Relaxed structures from a DFT study of Be on Al's site at the As core of the 90° Shockley partial in AlAs (F-43m)

They can include metastable forms and reference structures, such as a clean host or a free molecule. Learned potentials proposed many of the starting structures, and made any amorphous part.

The defect in the dipole's cell (Al287As288Be, charge +1), relaxed in r2SCAN:
576
Lattice="19.6482 -19.728 0.0167 22.0094 19.728 -0.0284 0 0 16.0645" pbc="T T T"
Al 22.729 -16.022 0.017
As 22.632 -13.561 0.01
Al 18.002 -12.741 0.01
As 10.988 -10.282 0.021
As 17.978 -10.275 0.005
Al 20.3 -9.455 0.004
As 20.341 -6.99 0.001
As 27.231 -6.992 0.001
Al 29.541 -6.198 0.02
Al 8.617 -6.135 0.015
As 8.534 -3.665 0.018
As 29.614 -3.739 0.014
Al 3.816 -2.868 0.012
Al 1.103 0.415 0.015
As 35.476 2.828 0.001
As 21.192 2.875 -0.008
Al 23.531 3.714 -0.009
Al 37.789 3.697 -0.016
Al 16.679 3.754 -0.004
As 30.655 6.086 0.032
As 16.741 6.193 0.004
As 23.636 6.172 -0.003
Al 32.986 6.949 -0.004
Al 19.047 7.003 -0.002
Al 25.972 6.984 0.002
As 12.155 9.437 -0.01
As 19.063 9.453 0.004
As 26.003 9.45 -0.001
Al 14.459 10.233 0.028
Al 21.367 10.283 -0.005
Al 28.333 10.27 0.011
As 21.323 12.742 -0.01
As 28.306 12.743 -0.006
Al 16.715 13.506 -0.008
Al 23.632 13.565 -0.012
As 23.516 16.025 -0.025
As 3.451 -0.42 0.079
Al 7.986 0.43 0.064
Al 30.675 3.587 0.051
As 14.43 12.671 0.073
Al 31.928 -2.962 0.215
Al 14.074 0.636 0.162
As 32.469 -0.548 0.601
Al 11.518 0.646 1.531
As 34.735 -0.603 1.723
As 12.253 -3.607 1.869
As 28.849 -0.471 1.939
Al 24.376 0.428 1.931
As 10.961 2.983 1.937
As 16.979 -16.848 2.01
Al 19.288 -16.02 2.019
As 19.173 -13.562 2.016
As 26.063 -13.52 1.995
Al 14.474 -12.777 2.017
Al 21.481 -12.738 2.016
As 14.476 -10.291 2.013
As 21.451 -10.279 2.01
As 28.335 -10.264 1.997
Al 16.811 -9.462 2.015
Al 30.65 -9.507 2.008
Al 9.827 -9.423 2.032
Al 23.755 -9.446 2.011
As 30.643 -7.079 2.013
As 16.858 -6.987 2.016
As 23.789 -6.989 2.006
As 9.838 -6.923 2.022
Al 19.197 -6.17 2.01
Al 26.099 -6.178 2.004
Al 12.188 -6.1 1.956
As 5.039 -3.673 2.027
As 19.333 -3.704 2.012
As 26.197 -3.718 1.997
Al 35.136 -3.022 2.004
Al 14.681 -2.858 1.976
Al 21.676 -2.863 1.999
Al 28.507 -2.925 2.008
As 15.192 -0.428 2.044
As 22.018 -0.412 1.981
Al 17.511 0.422 2.002
Al 39.31 0.426 1.959
As 4.23 2.869 2.003
As 17.754 2.873 2.003
As 24.694 2.877 1.99
Al 34.193 3.568 2.008
Al 20.071 3.71 2.001
Al 27.071 3.673 1.994
Al 6.482 3.765 1.973
Al 13.235 3.828 2
As 27.142 6.144 2.007
As 34.148 6.071 1.999
As 13.294 6.25 2.006
As 20.175 6.166 2.006
Al 29.494 6.939 2.041
Al 8.703 7.031 1.959
Al 15.608 7.002 2.015
Al 22.49 7.001 2.005
As 15.613 9.439 2.031
As 29.515 9.432 2.018
As 22.522 9.462 2.005
Al 17.909 10.266 2.012
Al 24.842 10.287 2.006
As 17.865 12.717 2.009
As 24.814 12.753 1.999
Al 20.156 13.554 1.998
Al 27.135 13.586 2.004
As 20.036 16.011 1.981
Al 22.324 16.85 1.981
As 21.994 19.304 1.987
Al 32.931 -6.284 2.117
Al 7.361 -2.8 2.058
Al 4.656 0.426 2.057
As 31.766 2.77 2.147
As 7.056 -0.345 2.182
As 32.881 -3.853 2.251
Al 31.117 0.378 2.413
As 11.817 -0.422 3.737
Al 11.179 -2.812 3.933
As 38.11 -0.422 3.914
Al 27.711 0.415 3.895
Al 35.717 0.408 3.857
As 20.448 -16.855 4.025
Al 22.744 -16.025 4.032
As 15.677 -13.575 4.021
As 22.63 -13.569 4.024
Al 18.001 -12.749 4.022
Al 24.922 -12.736 4.019
As 10.991 -10.288 4.034
As 17.98 -10.283 4.019
As 24.884 -10.287 4.016
Al 20.301 -9.46 4.018
Al 27.184 -9.484 4.009
Al 13.316 -9.425 4.014
As 20.344 -6.997 4.014
As 27.185 -7.048 4.014
As 13.34 -6.929 3.994
Al 29.501 -6.329 4.021
Al 22.661 -6.163 4.012
Al 15.698 -6.141 4.019
Al 8.682 -6.034 4.034
As 29.491 -3.913 4.004
As 36.276 -3.763 4.035
As 15.801 -3.664 4.024
As 22.788 -3.703 4.007
As 8.709 -3.51 4.039
Al 3.798 -2.875 4.025
Al 18.189 -2.867 4.014
Al 25.11 -2.875 4.002
As 3.475 -0.419 4.031
As 18.546 -0.417 4.046
As 25.401 -0.421 3.975
Al 1.136 0.42 4.001
Al 14.088 0.429 4.042
Al 20.908 0.424 4.01
As 28.213 2.839 4.031
As 14.329 2.884 3.975
As 21.199 2.875 4.008
As 35.45 2.853 4.002
As 7.558 3.012 4.007
Al 16.633 3.708 4.007
Al 23.54 3.709 4
Al 37.791 3.689 3.983
Al 9.837 3.821 3.978
As 16.723 6.158 4.019
As 23.646 6.173 4.009
As 9.853 6.254 3.963
Al 32.991 6.943 4.014
Al 12.15 7.04 4.009
Al 19.031 6.984 4.013
Al 25.982 6.994 4.012
As 19.055 9.437 4.015
As 12.149 9.468 4.016
As 26.022 9.468 4.011
Al 14.465 10.224 4.044
Al 21.359 10.274 4.013
Al 28.356 10.304 4.019
As 21.317 12.733 4.006
As 28.36 12.796 4.007
Al 16.719 13.512 4.026
Al 23.624 13.559 4.003
As 23.504 16.018 3.991
Al 18.875 16.854 3.979
Al 30.631 3.61 4.142
As 30.648 6.097 4.08
As 14.445 12.655 4.085
Al 31.705 -3.038 4.262
Al 8.039 0.616 4.284
As 31.196 -0.621 4.78
Al 10.366 0.642 5.383
As 28.888 -0.615 5.776
As 34.81 -0.48 5.918
Al 39.3 0.417 5.93
As 10.974 2.961 5.941
As 16.96 -16.856 6.023
Al 19.278 -16.03 6.031
As 19.165 -13.57 6.033
As 26.062 -13.519 6.042
Al 14.511 -12.738 6.031
Al 21.476 -12.747 6.032
As 14.492 -10.264 6.019
As 21.443 -10.287 6.029
As 28.337 -10.263 6.019
Al 16.825 -9.451 6.025
Al 23.748 -9.456 6.022
Al 30.646 -9.488 6.044
Al 9.829 -9.424 6.042
As 16.868 -6.983 6.016
As 23.775 -7.003 6.023
As 9.841 -6.925 6.038
Al 19.205 -6.168 6.021
Al 26.085 -6.207 6.024
Al 12.188 -6.094 6.021
As 26.161 -3.757 6.02
As 5.013 -3.705 6.026
As 19.339 -3.706 6.014
As 12.248 -3.597 6.021
Al 28.474 -3.033 6.004
Al 21.682 -2.866 6.016
Al 35.125 -2.941 6.032
Al 7.324 -2.825 6.034
As 22.021 -0.416 6.016
Al 24.355 0.439 6.002
As 4.222 2.873 6.033
As 17.738 2.868 6.018
As 24.676 2.886 6.018
Al 20.065 3.702 6.015
Al 27.038 3.698 6.018
Al 34.276 3.682 6.048
Al 6.482 3.765 6.039
Al 13.247 3.768 5.967
As 13.29 6.205 6.002
As 20.17 6.161 6.02
As 27.132 6.163 6.028
As 34.195 6.15 6.024
Al 8.707 7.026 5.985
Al 15.597 6.992 6.026
Al 22.489 6.992 6.017
As 22.519 9.453 6.019
As 29.51 9.452 6.036
Al 17.911 10.249 6.024
Al 24.839 10.274 6.019
As 17.876 12.696 6.023
As 24.803 12.738 6.011
Al 20.159 13.557 6.012
Al 27.124 13.563 6.01
As 20.038 16.019 5.992
Al 22.328 16.856 5.997
As 22.013 19.315 5.974
As 30.641 -7.055 6.052
Al 32.944 -6.288 6.109
Al 14.659 -2.838 6.055
As 6.798 -0.415 6.14
As 15.008 -0.379 6.147
Al 4.503 0.416 6.084
Al 17.404 0.424 6.058
Al 29.479 6.969 6.065
As 15.609 9.432 6.051
As 32.906 -3.853 6.196
As 31.942 2.825 6.175
Al 32.592 0.444 6.487
As 10.349 -0.394 7.702
Al 10.86 -2.821 7.947
Al 27.963 0.415 7.924
Al 35.962 0.394 7.885
Al 9.869 3.799 7.947
As 20.435 -16.856 8.043
Al 22.729 -16.022 8.05
As 15.68 -13.566 8.043
As 22.631 -13.562 8.042
Al 18.004 -12.742 8.043
Al 24.915 -12.695 8.035
As 17.978 -10.275 8.038
As 24.897 -10.247 8.033
Al 20.3 -9.455 8.037
Al 13.323 -9.449 8.033
Al 27.204 -9.443 8.027
As 13.367 -6.969 8.009
As 20.342 -6.99 8.034
As 27.23 -6.993 8.034
Al 15.717 -6.168 8.029
Al 22.662 -6.16 8.032
Al 8.617 -6.135 8.048
As 36.277 -3.792 8.022
As 8.533 -3.666 8.05
As 15.85 -3.702 8.024
As 22.795 -3.695 8.027
Al 3.815 -2.869 8.044
Al 18.215 -2.881 8.027
Al 25.123 -2.861 8.024
As 18.572 -0.433 8.02
As 25.564 -0.416 7.952
As 38.272 -0.434 7.974
Al 1.102 0.415 8.049
Al 20.902 0.425 8.013
As 35.475 2.828 8.042
As 7.633 2.889 8.022
As 21.193 2.876 8.025
As 28.246 2.857 8.007
As 14.354 3.032 8.017
Al 23.532 3.715 8.026
Al 37.798 3.698 8.019
Al 16.679 3.755 8.027
As 9.854 6.231 7.988
As 16.741 6.194 8.035
As 23.636 6.173 8.03
Al 12.157 7.007 8.012
Al 19.047 7.004 8.03
Al 25.972 6.985 8.039
Al 32.99 6.954 8.039
As 12.155 9.438 8.023
As 19.062 9.454 8.037
As 26.003 9.451 8.033
Al 21.367 10.283 8.027
Al 28.333 10.27 8.046
As 21.323 12.743 8.022
As 28.306 12.742 8.027
Al 16.721 13.492 8.027
Al 23.631 13.565 8.02
As 23.515 16.025 8.008
Al 18.884 16.83 8.007
As 10.989 -10.28 8.055
Al 29.54 -6.203 8.055
As 29.607 -3.74 8.052
As 3.449 -0.42 8.112
Al 7.985 0.43 8.096
Al 30.646 3.618 8.144
As 30.652 6.104 8.073
Al 14.458 10.234 8.061
As 14.429 12.675 8.108
Al 14.074 0.637 8.194
Al 31.928 -3.011 8.269
As 32.476 -0.605 8.785
Al 11.518 0.646 9.563
As 34.781 -0.614 9.781
As 12.253 -3.607 9.901
As 16.979 -16.848 10.048
As 19.174 -13.561 10.05
As 26.063 -13.52 10.027
Al 21.482 -12.738 10.049
As 14.476 -10.291 10.046
As 21.452 -10.278 10.043
As 28.336 -10.263 10.03
Al 16.811 -9.462 10.048
Al 30.65 -9.506 10.043
Al 23.756 -9.445 10.044
As 30.644 -7.077 10.049
As 16.858 -6.987 10.049
As 23.79 -6.988 10.039
Al 19.197 -6.17 10.043
Al 26.1 -6.176 10.039
Al 12.188 -6.1 9.989
As 19.334 -3.703 10.044
As 26.201 -3.717 10.033
Al 35.147 -3.043 10.05
Al 14.681 -2.858 10.008
Al 21.677 -2.863 10.033
As 28.872 -0.472 9.988
As 22.023 -0.412 10.013
Al 17.511 0.423 10.033
Al 24.384 0.428 9.969
Al 39.316 0.427 10.011
As 4.23 2.869 10.035
As 17.754 2.874 10.034
As 24.696 2.877 10.024
As 10.961 2.983 9.969
Al 20.071 3.711 10.034
Al 27.074 3.672 10.044
Al 6.482 3.765 10.005
Al 13.235 3.828 10.032
As 27.142 6.144 10.042
As 34.149 6.07 10.038
As 13.294 6.25 10.038
As 20.174 6.167 10.038
Al 8.703 7.031 9.992
Al 15.608 7.002 10.046
Al 22.49 7.001 10.039
As 22.522 9.463 10.038
Al 17.91 10.265 10.047
Al 24.842 10.287 10.039
As 17.866 12.715 10.049
As 24.813 12.753 10.031
Al 20.157 13.552 10.033
Al 27.135 13.587 10.036
As 20.039 16.009 10.019
Al 22.325 16.849 10.016
As 21.998 19.304 10.025
Al 19.289 -16.02 10.053
Al 14.475 -12.778 10.054
Al 9.827 -9.422 10.068
As 9.838 -6.923 10.055
As 5.039 -3.673 10.059
Al 28.512 -2.924 10.056
Al 7.361 -2.8 10.09
As 15.192 -0.428 10.076
Al 4.656 0.426 10.09
Al 34.195 3.567 10.062
Al 29.494 6.94 10.091
As 15.613 9.439 10.062
As 29.515 9.432 10.055
Al 32.934 -6.288 10.159
As 7.055 -0.345 10.214
As 31.769 2.77 10.199
As 32.886 -3.858 10.312
Al 31.112 0.388 10.579
As 11.817 -0.422 11.769
Al 27.725 0.412 11.948
As 24.886 -10.285 12.049
Al 27.186 -9.479 12.042
Al 13.315 -9.426 12.048
As 20.345 -6.997 12.047
As 27.19 -7.043 12.047
As 13.34 -6.93 12.026
Al 22.662 -6.162 12.045
As 29.507 -3.901 12.044
As 22.79 -3.702 12.04
Al 18.188 -2.867 12.046
Al 25.112 -2.874 12.038
Al 11.179 -2.812 11.965
As 25.41 -0.421 12.01
As 38.104 -0.425 11.957
Al 1.139 0.42 12.038
Al 20.907 0.424 12.041
Al 35.704 0.398 11.957
As 35.451 2.848 12.047
As 14.329 2.883 12.007
As 21.198 2.875 12.039
As 7.558 3.012 12.039
Al 16.633 3.707 12.039
Al 23.539 3.709 12.034
Al 37.784 3.688 12.021
Al 9.837 3.821 12.01
As 23.646 6.173 12.041
As 9.852 6.253 11.995
Al 12.15 7.039 12.041
Al 19.031 6.984 12.046
Al 25.982 6.993 12.047
As 19.055 9.437 12.049
As 12.149 9.467 12.049
As 26.022 9.468 12.044
Al 21.359 10.274 12.046
As 21.318 12.733 12.04
As 28.359 12.797 12.04
Al 23.625 13.559 12.037
As 23.505 16.018 12.025
Al 18.873 16.854 12.018
As 20.449 -16.854 12.059
Al 22.744 -16.024 12.065
As 15.676 -13.576 12.056
As 22.631 -13.568 12.057
Al 18 -12.749 12.056
Al 24.923 -12.734 12.051
As 10.99 -10.29 12.067
As 17.98 -10.284 12.052
Al 20.3 -9.46 12.051
Al 29.506 -6.317 12.057
Al 15.697 -6.142 12.051
Al 8.681 -6.034 12.067
As 36.275 -3.759 12.088
As 15.801 -3.664 12.055
As 8.709 -3.509 12.071
Al 3.799 -2.875 12.058
As 3.477 -0.419 12.065
As 18.545 -0.417 12.077
Al 14.088 0.429 12.074
As 28.23 2.836 12.068
As 30.652 6.081 12.119
As 16.723 6.158 12.051
Al 32.988 6.939 12.057
Al 14.466 10.221 12.078
Al 28.355 10.305 12.054
As 14.448 12.649 12.122
Al 16.718 13.517 12.066
Al 30.671 3.585 12.241
Al 31.709 -2.986 12.324
Al 8.039 0.616 12.316
As 31.278 -0.573 12.934
Al 10.365 0.641 13.415
As 28.917 -0.608 13.819
As 16.867 -6.985 14.049
As 19.338 -3.707 14.045
Al 28.477 -3.017 14.038
Al 21.68 -2.867 14.048
As 22.018 -0.417 14.046
As 34.666 -0.447 13.957
Al 24.351 0.438 14.032
Al 39.295 0.415 13.969
As 24.676 2.886 14.048
As 10.974 2.961 13.973
Al 20.064 3.701 14.047
Al 27.042 3.693 14.049
Al 13.248 3.767 13.999
As 13.29 6.204 14.034
Al 8.707 7.026 14.018
Al 22.489 6.991 14.049
As 24.804 12.738 14.043
Al 20.159 13.559 14.046
Al 27.123 13.564 14.043
As 20.039 16.019 14.028
Al 22.327 16.857 14.031
As 22.011 19.315 14.008
As 16.961 -16.856 14.057
Al 19.276 -16.03 14.064
As 19.166 -13.569 14.065
As 26.062 -13.519 14.075
Al 14.5 -12.748 14.064
Al 21.476 -12.746 14.065
As 14.489 -10.27 14.051
As 21.444 -10.286 14.061
As 28.337 -10.264 14.052
Al 16.821 -9.454 14.057
Al 23.749 -9.455 14.055
Al 30.645 -9.488 14.076
Al 9.828 -9.424 14.074
As 30.641 -7.057 14.085
As 23.777 -7.001 14.055
As 9.84 -6.925 14.07
Al 32.943 -6.287 14.141
Al 19.203 -6.169 14.052
Al 26.087 -6.203 14.056
Al 12.187 -6.095 14.053
As 26.165 -3.754 14.053
As 5.014 -3.705 14.058
As 12.248 -3.597 14.053
Al 35.1 -2.883 14.063
Al 7.324 -2.825 14.066
Al 14.659 -2.838 14.087
Al 4.505 0.417 14.117
Al 17.403 0.423 14.089
As 4.222 2.874 14.066
As 17.737 2.867 14.05
Al 34.224 3.646 14.086
Al 6.482 3.765 14.071
As 34.189 6.128 14.057
As 20.17 6.16 14.053
As 27.134 6.16 14.06
Al 15.597 6.99 14.059
Al 29.484 6.965 14.097
As 15.61 9.429 14.084
As 22.519 9.452 14.051
As 29.51 9.451 14.067
Al 17.91 10.251 14.058
Al 24.839 10.274 14.051
As 17.875 12.697 14.059
As 32.908 -3.862 14.231
As 6.799 -0.415 14.172
As 15.008 -0.38 14.179
As 31.957 2.674 14.212
Be 32.592 0.423 14.488
As 10.35 -0.394 15.735
Al 27.952 0.413 15.931
Al 35.913 0.386 15.878
As 13.367 -6.97 16.041
As 36.264 -3.778 16.043
Al 10.861 -2.821 15.98
As 25.553 -0.415 15.983
As 38.241 -0.431 15.998
Al 20.9 0.425 16.043
As 28.251 2.854 16.035
As 14.354 3.032 16.05
Al 9.869 3.799 15.979
As 9.854 6.23 16.02
Al 12.157 7.006 16.044
Al 18.873 16.837 16.036
As 20.436 -16.856 16.075
As 15.68 -13.565 16.074
Al 24.915 -12.694 16.067
As 24.897 -10.247 16.065
Al 13.322 -9.45 16.063
Al 27.205 -9.442 16.058
Al 15.716 -6.168 16.061
Al 22.661 -6.16 16.063
As 15.849 -3.703 16.056
As 22.793 -3.696 16.059
Al 18.214 -2.882 16.059
Al 25.119 -2.859 16.052
As 18.57 -0.434 16.052
As 7.633 2.889 16.054
